Task: estimate the r2SCAN result for Sb on Si's site next to interstitial O in zinc-blende SiGe [F-43m] (an ordered alloy, charge -1, Cs symmetry, local vibrational mode: the 5th highest of 8, mostly of atoms other than the defect's O).
Answer: kinetic energy fraction of the mode localized on the larger contributor of the 2 Si neighbors at 1.75 Å from the defect O 0.28, lower of the kinetic energy distribution (KED) fractions for the 2 silicon atoms 1.75 Å from the defect's oxygen 0.27 and fractional contribution to the mode kinetic energy from a Si atom in the neighbourhood of the defect 0.05

Q: What does PBEsol give for Ni3Al (trinickel aluminide) [Pm-3m, no. 221] (ordered fcc (L1_2), tensile axis ∥ [100], σij = 0 except for the axial component) (remark: past the first instability in PBEsol)?
A: The E_strain at tensile strain ε = 12.5% is 81.6 meV atom⁻¹, the E_strain at tensile strain ε = 15% is 116.6 meV atom⁻¹, the E_strain at tensile strain ε = 17.5% is 157.0 meV atom⁻¹, the E_strain at tensile strain ε = 20% is 202.2 meV atom⁻¹, the E_strain at tensile strain ε = 22.5% is 251.7 meV atom⁻¹ and the E_strain at tensile strain ε = 25% is 304.7 meV atom⁻¹.

Q: What does r2SCAN give for the substitutionally Zn-doped Σ5 (310)[001] symmetric tilt GB in fcc Cu (1 Zn/(0.20 nm² GB), tension ⊥ GB, T = 0 K, fixed lateral cell, 40-site bicrystal, min. width 3.6 Å, GB–GB distance 12 Å, ε vs. clean bicrystal length, tension > 0) (remark: not fully relaxed)?
A: The normal stress under 15.75% tensile strain is 11.2 GPa, the normal stress under 16.5% tensile strain is 10.1 GPa and the normal stress under 18% tensile strain is 11.7 GPa.

Q: What does DD-r2SCAN give for a defect pair of Hf-site Sr and Hf-site Y in o-hafnium dioxide [Pca2_1, no. 29] (most stable geometry for each charge state) (remark: the pair may not be bound; not checked against measurements)?
A: The algebraically smallest eigenvalue of Pij, the elastic dipole tensor, in the -3 charge state with EF at the valence-band edge (positive if the crystal expands) is 25.6 eV, the intermediate principal value of the elastic dipole tensor (positive = expansive) for charge state -3, Fermi level at the VBM is 34.2 eV and the largest principal value of the elastic dipole tensor in charge state -3 with the Fermi level at the VBM (positive for lattice expansion) is 45.3 eV.

Task: estimate the TASK on r2SCAN geometries result for Si3Ge (P-4m2) with Tl on 4.17% of the Si sites (1.5×10²¹ cm⁻³) (ordered alloy, periodic array of neutral dopants, site beside 2 Si and 2 Ge, at the undoped r2SCAN lattice, site symmetry mm2, no spin-orbit coupling) (remark: not checked against measurements; another form is close in energy, and other methods may prefer it; the band is ill-defined at some k-points; the Fermi level is uncertain).
Answer: hole Fermi energy measured down from the top of the valence band 0.435 eV and energy difference between the conduction band edge and the Fermi level (Ec − EF) 0.939 eV

Q: What does binary-encounter-Bethe (BEB) theory on G0W0 levels//ωB97X-D3(BJ) give for gaseous InH2(OSiMe3) (name: dihydrido(trimethylsiloxo)indium) (remark: this method missed its lab check)?
A: The peak total electron-impact ionisation cross-section is 19.9 Å².

Task: estimate the ωB97M-V/SMD//B3LYP-D4 with no outer waters result for [Hf(C2H4NO2)2(OH)3]- (solvent: water) (pentagonal bipyramidal, singlet, ligand bound by 2 amine N and 2 carboxyl O; ligand, in any protonation state: glycinate).
Answer: lowest hafnium–carboxyl oxygen Wiberg bond order 0.40, Hf–O(ligand carboxyl) Wiberg bond order (max.) 0.43, lowest Wiberg bond order from hafnium to the ligand's amine N 0.33, max. Wiberg bond order Hf···N (ligand amine) 0.34 and WBI(Hf–OH) 0.73

Task: estimate the r2SCAN result for HfO2 + 6.25 at.% Ti (cation basis), orthorhombic Pbca, antipolar (lattice-matched to the polar phase's (111) plane under -2% biaxial strain, own minimum-energy orientation, cation disorder from a single Hf30Ti2O64 SQS) (remark: not checked against measurements).
Answer: ΔE relative to the polar Pca2_1 film -23.2 meV per formula unit

Task: estimate the HSE06 result for an O vacancy near the interface of Hf0.5Zr0.5O2/SiO2 on Si(001) (bottom Si(001)/a-SiO2 interface #4, 2.6 Å into the a-SiO2, site bonded to 2 Si) (remark: one site in one model; includes a wider rearrangement of the stack; not converged with the cell's size; this method missed its lab check).
Answer: disproportionation energy U_eff for 2 D^q → D^(q+1) + D^(q−1), q = +1 -2.17 eV

Q: What does harmonic transition-state theory on RPBE//rev-vdW-DF2 give for the reaction Rh(acac)3* → Rh(CH3C(O)CHC(CH2)O)(acac)2* + H* on Rh(211) precovered with 5.6 O per nm² (1.78 nm² cell, acac: acetylacetonate) (remark: may be too fast, as any rise to the separated fragments isn't counted; the reactant is unbound in this method, so this means little)?
A: The log10 kf(200 °C) in s⁻¹ is 4.6, the log10 kf(300 °C) in s⁻¹ is 5.9 and the log10 kf(400 °C) in s⁻¹ is 6.8.

Q: What does HSE06 on r2SCAN geometries give for S_Te substitutional defect at a 30° Shockley partial with Te core in CdTe (cadmium telluride) [F-43m, no. 216] (Burgers vector 1/6⟨112⟩, line direction ⟨110⟩, glide plane (111), lowest-energy core found, one defect per 18.5 Å of line) (remark: the same calculation in r2SCAN missed its lab check in Si)?
A: The defect–dislocation binding energy at EF = EV + 0.82 eV, positive for attraction is 0.25 eV and the defect–dislocation binding energy at EF = EV + 1.46 eV, positive for attraction is 0.16 eV.

Q: What does RPBE on rescaled r2SCAN geometries give for a freestanding [100]-oriented nanowire, 0.46 nm in diameter, of Nb (niobium metal) [Im-3m, no. 229] (3 atoms per unit cell) (remark: this method missed its lab check on elements' work functions)?
A: The work function is 3.34 eV.

Task: estimate the HSE06 result for a neighbouring Hf_W + O_Se defect pair in a free-standing 2H-WSe2 monolayer (remark: such values missed their lab check).
Answer: E(0/-1) - E_VBM 0.71 eV, E_CBM - E(0/-1) 1.37 eV, ε(0/-1) − E_vac -4.77 eV, E(-1/-2) - E_VBM 1.68 eV, E_CBM - E(-1/-2) 0.40 eV and ε(-1/-2) − E_vac -3.79 eV

Task: estimate the HSE06 on r2SCAN geometries result for a Zn atom (neighbours O at 1.97, 2.01, 2.16 and 2.18 Å; nearest metal Ga at 2.68 Å; 1.9 Å from the defect) at an O vacancy holding one H (charge 0; as H on metal; the missing O was bonded to 1 In, 1 Ga and 1 Zn; nearest metals Ga at 1.9 Å, Zn at 1.9 Å, In at 2.5 Å, Ga at 2.6 Å and In at 2.9 Å) in amorphous-phase InGaZnO4 (remark: not checked against measurements; a learned potential made the glass; it may ionize in a larger cell; the isotropic part lacks core polarization; this form is never the stable one in HSE06).
Answer: ⁶⁷Zn isotropic hf coupling 131 MHz, smallest-magnitude principal value of the ⁶⁷Zn hyperfine tensor 122 MHz, ⁶⁷Zn hyperfine coupling Ayy (intermediate-magnitude principal value) 124 MHz and principal ⁶⁷Zn HFCC (largest in magnitude) 148 MHz

Q: What does rev-vdW-DF2 give for Mo(PF3)6* → Mo(PF3)5* + PF3* on CO/Mo(110) (CO precoverage = 8.0 nm⁻²) (surface cell area 1.75 nm²) (remark: this method missed its lab check on clean surfaces' barriers)?
A: The activation energy (Ea) relative to the adsorbed reactant state is 1.48 eV and the saddle-point energy with respect to the gaseous reactant is 0.93 eV.

Q: What does DD-PBE0 on r2SCAN geometries give for tungsten interstitial in amorphous HfAl2O5 (q = +4 e, averaged over the simulation cells) (remark: not checked against measurements; a learned potential made the glass; a saddle is unconfirmed; a lower path may be missing)?
A: The effective migration barrier over 10 Å, measured from the lowest site is 6.62 eV.

Task: estimate the HSE06 result for a defect pair of O-site F and Al-site Mg in theta-aluminium oxide [C2/m, no. 12] (charge -1, spin 1/2, on the O site with 3 Al at a mean 1.83 Å and the Al site with 6 O at a mean 1.93 Å, about C1 symmetry, nucleus: O with 4 Al at 1.80 to 1.98 Å, 1.8 Å from the atom with the most spin) (remark: this charge is never the stable one).
Answer: ¹⁷O isotropic hyperfine coupling constant -78.7 MHz, ¹⁷O anisotropic hfi parameter (A∥ − a)/2 -5.21 MHz, ¹⁷O CQ -0.44 MHz, asymmetry parameter η 0.82, ∫(ρ↑ − ρ↓) dV over the atom's Voronoi cell 0.047 electrons and integrated s spin density inside the atomic PAW sphere 0.008 electrons

Q: What does r2SCAN on HSE06 geometries give for Pd on Si's site in 4H-SiC [P63mc] (4H polytype, charge +1, spin 1/2, on the hexagonal site of Si, about C3v symmetry, nucleus: C with 4 Si at 1.88 to 1.89 Å, 6.36 Å from the atom with the most spin, mean of 3 alike)?
A: The ∫(ρ↑ − ρ↓) dV over the atom's Voronoi cell is 0.013 electrons.

Q: What does r2SCAN+rVV10 give for the reaction O-H* + SiH2Cl2 → O-SiH2Cl* + HCl (first ligand exchange) on hydroxylated β-phase Ga2O3(010) surface, with terminal and bridging OH densities of 5.8 and 5.8 nm⁻² (1.37 nm² supercell) (remark: not checked against measurements)?
A: The reaction energy from separated reactants to separated products at the most favorable site found is -0.55 eV.

Q: What does r2SCAN give for an O vacancy close to the interface between SiO2 and 4H-SiC(11-20) (1.2 Å into the amorphous SiO2 from interface 1, total charge 0, reaction: Si-Si + H2 → Si-H + H-Si) (remark: one path at one site in one model; not checked against measurements)?
A: The forward energy barrier is 1.55 eV, the barrier height for the reverse reaction is 2.22 eV and the ΔE_rxn is -0.67 eV.

Q: What does optB88-vdW//rev-vdW-DF2 give for the reaction Ir(MeCp)(cod)* → Ir(cyclo[CCH2CH2CHCHCH2CH2CH])(MeCp)* + H* on Ir(111) precovered with 5.0 O per nm² (1.61 nm² cell, cod: 1,5-cyclooctadiene) (remark: this method puts whole depositions too far uphill; an adsorbate's ring lies on the surface, and has nearly left its metal)?
A: The reaction energy for separately adsorbed reactants and products is -1.48 eV.

Q: What does rev-vdW-DF2//r2SCAN+rVV10 give for the etch step *RuOCl + *Cl → RuOCl2(g) (the Ru is an adatom, and takes Cl from the terrace) on Ru(10-10) with 1.1 Cl/nm² on the terrace (0.92 nm² surface cell) (remark: not checked against measurements; its electronic state is in doubt; r2SCAN+rVV10's magnetism here may be an artefact; the open-shell product is less sure)?
A: The ΔE_rxn (to separated products) is 7.01 eV and the desorption energy of the product molecule is 6.65 eV.

Q: What does r2SCAN give for interstitial N at the metastable form of the coincidence interface of IrAl(110) with O-terminated α-quartz SiO2(0001) (1 solute per 1.27 nm², 10:6 surface unit cell match, twist angle 0°, SiO2 strain 1.4% and -0.6%) (remark: this method missed its lab check; an idealized interface, with no sites tried inside the SiO2; the partner has distorted; the clean interface may be only metastable; the host has moments that may be an artifact; the conductor would break within itself first; the fracture surfaces are metastable; the bare oxygen-rich face may have a lower form)?
A: The Rice-Wang embrittlement energy per solute atom, signed negative for embrittlers and positive for cohesion enhancers, solute ending up on the IrAl fracture surface is -0.63 eV.

Q: What does PBEsol on HSE06 geometries give for a defect pair of Al at a substitutional site and Be at a substitutional site in C (carbon) [Fd-3m, no. 227] (charge +1, spin 1, about C3v symmetry, nucleus: C with 3 C at 1.50 to 1.52 Å and 1 Al at 1.96 Å, with the most spin, mean of 3 alike)?
A: The isotropic ¹³C hyperfine coupling constant is 22.7 MHz, the dipolar part of the ¹³C hyperfine interaction, (A∥ − A_iso)/2 is 14.3 MHz and the ∫(ρ↑ − ρ↓) dV over the atom's Voronoi cell is 0.251 electrons.

Task: estimate the HSE06//r2SCAN+rVV10 result for initially bare MgO(100) after replacing 11.4 O per nm² with S (1.41 nm² surface cell) (remark: a rebuilt layer, which a real surface needn't reach; the slab may be too thin).
Answer: HOMO level of the slab's upper half relative to vacuum -7.44 eV and E_CBM − E_vac for the slab's top half -2.99 eV

Q: What does HSE06 give for V_O with added H near the a-Al2O3/a-InGaZnO4 interface (within non-crystalline InGaZnO4, 2.5 Å from interface no. 2) (remark: one site in one model; the defect moves or rebonds away from this site; a lower state of another sort isn't counted; a lower structure may be missing; the passivant doesn't stay bonded at the defect; includes a wider rearrangement of the stack; not checked against measurements)?
A: The Eb(H) referenced to H interstitial 4.7 Å inside a-InGaZnO4, bound > 0, EF = EV of a-InGaZnO4 is -0.79 eV, the EB, positive when bound, relative to interstitial H 4.7 Å deep in amorphous InGaZnO4, EF at the centre of the amorphous InGaZnO4 gap is -0.79 eV and the H dissociation energy to interstitial H 4.7 Å into a-InGaZnO4, EF at the CBM of a-InGaZnO4 is -0.79 eV.

Q: What does r2SCAN give for SnO2 (stannic oxide) [P4_2/mnm, no. 136] (rutile structure, uniaxial tensile stress along [001])?
A: The true stress σ at a tensile strain of 15% is 30.5 GPa, the true stress σ at a tensile strain of 17.5% is 32.6 GPa and the true stress σ at a tensile strain of 20% is 34.2 GPa.

Task: estimate the PBEsol ΔSCF on r2SCAN+rVV10 geometries result for an N atom (in N2, which has no bond to the surface; bonded to N; one of 2 alike) of reacted N2O (split into N2 (with no bond to the surface) and O (on P)) on bare (110) face of InP (adsorbate coverage of 0.68 per nm²) (remark: not checked against measurements; other products may be lower; less sure, as electrons probably drifted into a level that the hole pulls down; a charge-transfer final state, so the main line may lie higher).
Answer: N 1s binding energy shift relative to N bonded to N in gas-phase N2O -2.59 eV

Q: What does HISS give for a Ga vacancy with added 2 H near the interface of Al2O3 on As-terminated In0.5Ga0.5As(001) (top interface Al2O3/In0.5Ga0.5As(001) with As termination, no. 1, 5.4 Å on the In0.5Ga0.5As side) (remark: one site in one model; not checked against measurements)?
A: The binding energy against dissociation into 2 free H atoms (positive = bound), with charge -1 conserved is 6.04 eV and the binding energy relative to 2 free H atoms (positive if bound), Fermi level at the CBM of In0.5Ga0.5As is 5.81 eV.

Q: What does HSE06 give for a defect pair of In at a substitutional site and a vacancy in Ge (germanium) (at the measured lattice, charge -2, spin 1/2, about C2h symmetry, nucleus: Ge with 4 Ge at 2.44 to 2.45 Å, 4.13 Å from the atom with the most spin, mean of 4 alike, the lower in isotropic coupling's size of 2 such) (remark: probably depends on the cell's size; sensitive to the k-mesh; the isotropic part lacks core polarization)?
A: The smallest-magnitude principal value of the ⁷³Ge hyperfine tensor is -1.54 MHz, the principal HFCC A(⁷³Ge), intermediate in magnitude is -1.62 MHz and the ⁷³Ge principal hyperfine coupling constant (largest in magnitude) is -5.58 MHz.

Q: What does r2SCAN give for an O atom (bonded to 3 Ga at 1.82 to 1.93 Å) in amorphous Ga-Zn oxide (Ga:Zn = 5:1) (defect-free, quenched sample 8) (remark: such values missed their lab check; a learned potential made the glass)?
A: The NQCC C_Q for ¹⁷O is 5.50 MHz and the electric field gradient asymmetry parameter is 0.26.

Q: What does r2SCAN+rVV10 give for an isolated slab of 10 cation layers cleaved from bulk rutile GeO2 (P42/mnm) along the (001) plane ((2×2) surface cell of 78 Å², 4 HF adsorbed per side) (remark: not checked against measurements; sensitive to the arrangement of H; the k-mesh can miss a band edge)?
A: The average ionization potential of the two surfaces is 7.79 eV, the Eea averaged over the two sides is 5.01 eV and the calculated band gap (counting any surface states) is 2.78 eV.